Computed values

Task: estimate the optB88-vdW result for Fe on the Pt site (FePt) in intermetallic PtAu<sub>2</sub> in I4/mmm, No. 139 (1 out of 9).
Answer: spin polarization near E<sub>F</sub> -21.02 % and highest spin magnetic moment among all atomic sites 3.187 Bohr magnetons

Task: estimate the r2SCAN+rVV10 result for betaII-lithium manganese silicate.
Answer: highest spin magnetic moment among all atomic sites 4.215 Bohr magnetons

Q: What does LDA give for Sn on the Ga site (SnGa) in GaAl<sub>3</sub>P<sub>2</sub>As<sub>2</sub> in Cmm2, No. 35 (1 out of 4) (remark: doubtful: it includes the strain energy of another functional's geometry)?
A: The substitution energy is 1.45 eV.

Q: What does PBEsol give for a film, in (010) orientation, of intermetallic IrRh<sub>2</sub>In<sub>3</sub> (roughly 13 Å in thickness, a {110} face of the cubic parent, outermost indium substituted with gallium)?
A: The near-Fermi-level density of states (DOS, window half-width ≈ 0.2 eV) is 0.572 states/eV per atom.